{"compound": "CaFLaO3", "space_group": "#8", "method": "DFT-r2SCAN", "B_0 [GPa]": 110}
{"compound": "Pd7Zn3", "space_group": "P4/mmm", "method": "DFT (LDA)", "volumetric mass density [g/cm³]": 11.49, "energy above the convex hull of competing phases [meV atom⁻¹]": 15, "DOS at E_F [per eV per atom]": 0.41}
{"compound": "Cr2Zr(110) slab", "space_group": "#141", "method": "DFT-r2SCAN", "WF [eV]": 3.91}
{"compound": "B4Mg3Si(10-12) slab", "space_group": "#187", "method": "DFT-r2SCAN", "surface energy σ [J/m2]": 1.51}
{"compound": "PbSr2(10-12) slab", "space_group": "#194", "method": "DFT-r2SCAN", "remark": "perhaps lowered by a distortion", "surface energy σ [J/m2]": 0.61}
{"compound": "BiNiO21Pb6Si6Tl", "space_group": "#161", "system": "temperature: 200", "method": "Boltzmann equation in r²SCAN", "remark": "without scattering by spins", "BTE-calculated mean phonon thermal conductivity κ_ph at 200 K using the r²SCAN functional [W/(m·K)]": 0.77, "worst-direction phonon thermal conductivity k_ph at 200 K (Boltzmann transport, r2SCAN) [W/(m·K)]": 0.66, "ratio of maximum to minimum directional lattice thermal conductivity at 200 K from the Boltzmann transport equation with the r2SCAN functional": 1.52}
{"compound": "Co4HfTa", "space_group": "#216", "method": "DFT-r2SCAN", "r2SCAN full-QHA average linear CTE at 300 K [ppm/K]": 8.6, "percentage of the positive CTE contribution offset by negative-Grüneisen modes at 300 K (r2SCAN) [%]": 0.00, "thermal stress σ_th per kelvin on Si (α from r2SCAN) [MPa/K]": 1.88}
{"compound": "Be2C3Mo2", "space_group": "#166", "method": "DFT-r2SCAN", "formation energy per atom [eV/atom]": -0.01}
{"compound": "O4PtSn", "space_group": "#13", "method": "DFT-r2SCAN", "magnetic moment per atom [Bohr magnetons per atom]": 0.00}
{"compound": "OsPtSb2TaY", "space_group": "#31", "method": "DFT-r2SCAN", "B_0 [GPa]": 143}
{"compound": "Fe2NiH", "space_group": "I4/mmm", "method": "DFT-r2SCAN", "volumetric mass density [g/cm³]": 7.79, "energy above the convex hull of competing phases [meV atom⁻¹]": 47, "cohesive energy per atom [eV/atom]": 4.08, "DOS at E_F [per eV per atom]": 0.34}
{"compound": "Fe2Co3Al", "space_group": "Cmmm", "method": "DFT-r2SCAN", "magnetic moment per atom [Bohr magnetons per atom]": 1.67}
{"compound": "UNbO5", "space_group": "C2/m", "method": "DFT-r2SCAN", "cell volume per atom [A^3/atom]": 15.9}
{"compound": "Ti4NbN5", "space_group": "I4/m", "method": "anisotropic Eliashberg theory in r²SCAN", "anisotropic Eliashberg T_c (r2SCAN) [K]": 14.6}
{"compound": "cubic GeTe", "space_group": "Fm-3m", "method": "evGW0 from r²SCAN", "E_g^dir (evGW₀) [eV]": 0.43}
{"compound": "Li3Lu3Pb2Te8", "space_group": "#166", "method": "DFT-HSE06", "theoretical band gap E_g [eV]": 0.00}